DFT results

| Crystal | System | Functional | Remark | Result |
|---|---|---|---|---|
| a-Zr$_{2}$Al$_{2}$O$_{7}$ | reaction Zr-O + H2 → Zr-H + H-O of one molecule with one Zr-O bond, one representative bond of length 2.16 Å between the attacked Zr (bound to 6 O) and the departing O (bound to 1 Al and 2 Zr, at 117° and 125° to the bond) | r2SCAN+rVV10 | this method missed its lab check on reaction energies; a learned potential made the glass; other bonds change too; the search is unsure in glasses with a metal; the attacked bond doesn't fully break | ΔE$_{r}$ with respect to the isolated gas molecule and the empty glass host (exothermic if < 0) 1.64 eV |
| the reaction WO(C2H4)Cl3* → WOCl3* + C2H4* on W(110) | - | rev-vdW-DF2 | this method puts whole depositions too far uphill | ΔE$_{rxn}$ (species adsorbed separately) -0.81 eV |
| the reaction CH3N(CH3)CH2CH(O)N(CH3)CH3* → CH3N(CH3)CH2CHN(CH3)CH3* + O* on Co(0001) | - | optB88-vdW//rev-vdW-DF2 | not checked against measurements | ΔE$_{rxn}$ (species adsorbed separately) -0.23 eV |
| SiH$_{3}$I* → SiH$_{3}$* + I* on Si-terminated HfSi(210) (b < c < a) | - | r2SCAN+rVV10//rev-vdW-DF2 | not checked against measurements | ΔE$_{rxn}$ (species adsorbed separately) -0.23 eV |
| Rh(111) whose terrace holds 4.0 Br atoms per nm² | etch step *RhBr2 + *Br → RhBr3(g) (the Rh is an adatom, and takes Br from the terrace), in-plane supercell area: 0.99 nm2 | rev-vdW-DF2//r2SCAN+rVV10 | not checked against measurements; its electronic state is in doubt; r2SCAN+rVV10's magnetism here may be an artefact | E$_{rxn}$ to the adsorbed product state -0.06 eV |
| reaction Al(N(CH3)2)2Cl* → Al(N(CH3)2)Cl* + N(CH3)2* on Al/Cu-terminated η2-CuAl(001) (axes b < c < a) | - | optB88-vdW//rev-vdW-DF2 | this method puts whole depositions too far uphill | ΔE$_{rxn}$ (species adsorbed separately) 0.43 eV |
| hydrogen-terminated diamond(111), one H atom per top C | etch step (*C)3CH + F(g) → (*C)3C• + HF(g) (F• taking H), in-plane supercell area: 0.88 nm2 | HSE06-D3(BJ)//r2SCAN+rVV10 | not checked against measurements | ΔE (separated reactants → separated products) -1.49 eV; ΔE$_{rxn}$ (separated reactants → adsorbed products, before desorption) -1.91 eV; desorption energy (E$_{des}$) of the gas-phase product 0.42 eV |
| the reaction cyclo[CH2CHCHCHCHCH]* → C6H6* + H* on Mo/Si-terminated tetragonal MoSi2(110) | - | rev-vdW-DF2 | not checked against measurements | ΔE$_{rxn}$ (species adsorbed separately) 0.17 eV |
| surface reaction AlH(CH$_{3}$)$_{2}$(ads) → Al(CH$_{3}$)$_{2}$(ads) + H(ads) on Al/Ni-terminated NiAl(110) initially covered with 7.5 Cl adatoms per nm² | periodic surface cell of 0.94 square nanometres | RPBE//rev-vdW-DF2 | this method puts whole depositions too far uphill; the layer rearranges into a higher form than its reference, and a lower one may exist | ΔE$_{rxn}$ (species adsorbed separately) -0.18 eV |
| SiH$_{2}$Cl$_{2}$* dissociation to SiH$_{2}$Cl* + Cl* over Si-precovered, Si-terminated TaSi$_{2}$(10$\bar{1}$2) (11.8 adatoms/nm²) | periodic surface cell of 1.53 square nanometres | optB88-vdW//rev-vdW-DF2 | not checked against measurements | ΔE$_{rxn}$ (species adsorbed separately) -1.01 eV |
| reaction SiH$_{4}$* + F* → SiH$_{3}$* + HF* on Si/Ti-terminated C54-TiSi$_{2}$(131) (axes a < b < c) | - | rev-vdW-DF2 | not checked against measurements | ΔE$_{rxn}$ (species adsorbed separately) 0.86 eV |
| OH-covered a-SiO$_{2}$ with 4.1 OH nm⁻² | reaction O-H* + O-Fe(iPr-amd)* → (O)2Fe* + HiPr-amd (later ligand exchange; following O-H* + Fe(iPr-amd)2 → O-Fe(iPr-amd)* + HiPr-amd; the grafted Fe is bonded to one O of the surface; iPr-amd = N,N'-diisopropylacetamidinato), 1.45 nm² simulation cell | HSE06-D3(BJ)//r2SCAN+rVV10 | not checked against measurements; may be largely strain; one patch of a glass that a learned potential made | ΔE$_{rxn}$ (separated products) 1.42 eV; reaction energy ΔE before by-product desorption, products adsorbed -0.90 eV; E$_{des}$ of the gaseous product 2.33 eV |
| a-CaMgSi$_{2}$O$_{6}$ | reaction Ca-O + H2 → Ca-H + H-O of one molecule with one Ca-O bond, bond length 2.33 Å (representative site), attacked Ca bonded to 8 O, leaving O bonded to 1 Si, 1 Mg and 2 Ca, angles to the bond 84°, 91° and 140° | rev-vdW-DF2 on r2SCAN+rVV10 geometries | the same calculation in r2SCAN+rVV10 missed its lab check on reaction energies; a learned potential made the glass; other bonds change too; the search is unsure in glasses with a metal | ΔE$_{r}$ with respect to the isolated gas molecule and the empty glass host (exothermic if < 0) 1.96 eV |
| the reaction Hf(CH3OH)(MeCp)2N* → Hf(MeCp)2N* + CH3OH* on Hf/N-terminated HfN(100) | - | RPBE//rev-vdW-DF2 | this method puts whole depositions too far uphill; an adsorbate's ring lies on the surface, and has nearly left its metal | ΔE$_{rxn}$ (species adsorbed separately) -0.39 eV |
| (NH$_{2}$ + H)/AlN(10$\bar{1}$0) at a coverage of one NH$_{2}$ on each surface Al and one H on each surface N | reaction N-AlCl2* + NH3 + NH3 → N-AlCl(NH2)* + NH3·HCl (co-reactant's ligand exchange; following N-H* + AlCl3 → N-AlCl2* + HCl; the grafted Al is bonded to one N and two NH2 of the surface), computational cell spanning 0.93 nm^2 | rev-vdW-DF2//r2SCAN+rVV10 | not checked against measurements; other bonds change too | energy of the adsorbed products relative to the separated reactants, prior to desorption -0.46 eV |
| step NH$_{3}$* + O* → NH$_{2}$* + OH* on Ni$_{2}$Al$_{3}$(10$\bar{1}$1) with Al termination | - | r2SCAN+rVV10//rev-vdW-DF2 | not checked against measurements | ΔE$_{rxn}$ (species adsorbed separately) -0.18 eV |
| the reaction Ru(CH3C(CH)C(CH2)CH3)(CO)3* → Ru(CO)3* + CH3C(CH)C(CH2)CH3* on Al/Ru-terminated RuAl(110) | - | rev-vdW-DF2 | this method puts whole depositions too far uphill | ΔE$_{rxn}$ (species adsorbed separately) -0.28 eV |
| otherwise clean Si(001)-2×1 under −3.0% in-plane strain | reaction SiH2Cl* → SiH2* + Cl* (decomposition of an adsorbed fragment; the group's Cl moves to a surface Si atom that is three or more bonds from its site, and its Si atom bonds to a surface Si atom that is two bonds from its site) at the two atoms of one dimer (Si-SiH2Cl and Si-Cl), 2.22 nm² simulation cell | RPBE//r2SCAN+rVV10 | not checked against measurements; a state with two lone dangling bonds may have a lower, spin-polarized form; the reference surface relaxed to a lower form | reaction energy (negative = exothermic) -0.13 eV |
| reaction Si2H6* → 2 SiH3* on Ru/Si-terminated CsCl-type RuSi(110) precovered with 3.1 PF3 per nm² | periodic surface cell of 0.97 square nanometres | r2SCAN+rVV10//rev-vdW-DF2 | not checked against measurements; an adsorbate has partly split; it may split as it lands | ΔE$_{rxn}$ (species adsorbed separately) -0.15 eV |
| amorphous SiCN:H with a hydrogen content of 21 at.% (simulation cell Si$_{46}$N$_{32}$C$_{26}$H$_{28}$) | reaction Si-N + H2 → Si-H + H-N of one molecule with one Si-N bond, bond selected as typical, Si–N distance 1.79 Å, first shell of 4 N for the attacked Si and 3 Si for the leaving N, Si–N–Si angles involving the bond 115°, 124° | r2SCAN on r2SCAN+rVV10 geometries | the same calculation in r2SCAN+rVV10 missed its lab check on reaction energies; the glass is a bond-switching model; this glass's gap and easiest reactions may be those of defects | ΔE$_{r}$ with respect to the isolated gas molecule and the empty glass host (exothermic if < 0) 1.52 eV |
| the reaction H2* → 2 H* on Si-terminated tetragonal WSi2(112) precovered with 9.6 N per nm² | 1.24 nm² cell | RPBE//rev-vdW-DF2 | not checked against measurements; the surface itself rearranges; the layer rearranges into a lower form than its reference; the layer has a lower arrangement that the search missed; may include a further rebuilding of the surface | ΔE$_{rxn}$ (species adsorbed separately) -2.48 eV |
| loss of one H atom from adsorbed SiH$_{2}$I to the Si/Ti-terminated Ti$_{5}$Si$_{3}$(0001) surface, leaving SiHI* and H* | - | rev-vdW-DF2 | not checked against measurements; the program warned about an electronic state | ΔE$_{rxn}$ (species adsorbed separately) -0.85 eV |
| H$_{2}$O* dissociation to OH* + H* on C$_{2}$H$_{5}$/Ru(0001) with 5.9 C$_{2}$H$_{5}$ species/nm² | periodic surface cell of 1.02 square nanometres | optB88-vdW//rev-vdW-DF2 | not checked against measurements | ΔE$_{rxn}$ (species adsorbed separately) -0.38 eV |
| dissociation of adsorbed CHC(O)CC(O)O into adsorbed CC(O)CC(O)O and H on Ir(100) | - | r2SCAN+rVV10//rev-vdW-DF2 | not checked against measurements | ΔE$_{rxn}$ (species adsorbed separately) 0.14 eV |
| reaction Al(MeCp)(CH3)2* → Al(CH3)2* + (MeCp)* on Al-terminated D023-ZrAl3(110) | - | rev-vdW-DF2 | this method puts whole depositions too far uphill | ΔE$_{rxn}$ (species adsorbed separately) -0.20 eV |
| reaction iPr-dad* → CH3CH(CH3)NCHCHNC(CH3)CH3* + H* on Ni/Si-terminated NiSi(010) (axes b < a < c) | iPr-dad: 1,4-diisopropyl-1,4-diazabutadiene | r2SCAN+rVV10//rev-vdW-DF2 | not checked against measurements | ΔE$_{rxn}$ (species adsorbed separately) -0.34 eV |
| Al$_{0.5}$Ga$_{0.5}$N(0001) surface, elsewhere covered by H | reaction NH2* + H* → NH3(g) (recombinative desorption) at two neighbouring top atoms (Ga-NH2 and Ga-H), 3/4-monolayer H on the top-layer atoms, 1.02 nm² in-plane cell | rev-vdW-DF2//r2SCAN+rVV10 | not checked against measurements; one random arrangement of the alloy; the initial surface has a lower form; the surface rearranged as it relaxed | reaction energy to the separated products 2.85 eV; ΔE$_{r}$ to the adsorbed state, before desorption 0.99 eV |
| α-AlF3(01-12) with one added AlF3 unit | ligand transfer F* + Al(NMe2)3 → NMe2* + AlF(NMe2)2, which hands NMe2 to the added Al atom (originally bonded to 5 F), 1.92 nm² cell | RPBE//r2SCAN+rVV10 | not checked against measurements; the product has a lower form | energy of the separated products relative to the most strongly bound state found 1.12 eV |
| the reaction SiHCl3* → SiHCl2* + Cl* on Co/Si-terminated CoSi(100) precovered with 3.4 CO per nm² | 1.17 nm² cell | r2SCAN+rVV10//rev-vdW-DF2 | not checked against measurements; an adsorbed state may be short-lived; the slab's lower magnetic state isn't used | ΔE$_{rxn}$ (species adsorbed separately) -0.55 eV |
| hydroxylated monoclinic ZrO$_{2}$ ($\bar{1}$11) with terminal OH, bridging OH and H$_{2}$O densities of 2.3, 2.3 and 2.3 nm⁻² respectively | reaction O-H* + SiH3(NiPr2) → O-SiH3* + HNiPr2 (first ligand exchange), 1.33 nm² simulation cell | RPBE//r2SCAN+rVV10 | not checked against measurements | E$_{rxn}$ at the most stable site found (separated products vs. separated reactants) -0.62 eV |
| amorphous La2Si2O7 | reaction La-O + HBr → La-Br + H-O of one molecule with one La-O bond, mean over 3 typical bonds | PBE0-D3(BJ) on r2SCAN+rVV10 geometries | the same calculation in r2SCAN+rVV10 missed its lab check on reaction energies; a learned potential made the glass; the search is unsure in glasses with a metal; at some sites the attacked bond doesn't fully break; at some sites it includes a lasting rearrangement of the glass | ΔE$_{r}$ with respect to the isolated gas molecule and the empty glass host (exothermic if < 0) 0.15 eV |
| the reaction CH3* → CH2* + H* on Al/Co-terminated CoAl(110) precovered with 7.7 CH3 per nm² | 0.91 nm² cell | rev-vdW-DF2 | not checked against measurements; the program warned about an electronic state | ΔE$_{rxn}$ (species adsorbed separately) 0.16 eV |